Calculated properties

When Ir₃Si₄W in R3 is calculated with DFT-r2SCAN, the formation energy per atom is -0.40 eV per atom.
We ran r2SCANh on strontium dicarbide-II in C2/c and found that its calculated smallest direct band-gap energy Eg,dir is 3.61 eV, its volumetric mass density is 3.21 g/cc and its signed distance to the hull of all other phases (positive above) is -6 meV atom⁻¹. Measurements on SrC2 (tetragonal, I4/mmm) find a density of 3.2 g/cm³.